Al3Sc2YN6 in P-3m1 / DFT-r2SCAN / lowest ω_opt(Γ) (< 0 if imaginary): 108.2 cm-1 / orientation-averaged phonon thermal conductivity at room temperature: 8.729 W/m-K / basal-plane (⊥ c) lattice thermal conductivity at room temperature: 9.211 W/m-K / isotopically pure lattice thermal conductivity κ_pure at room temperature, averaged over x, y and z: 8.731 W/m-K
C7Si in R3m / DFT-PBEsol / lowest ω_opt(Γ) (< 0 if imaginary): 249.0 cm-1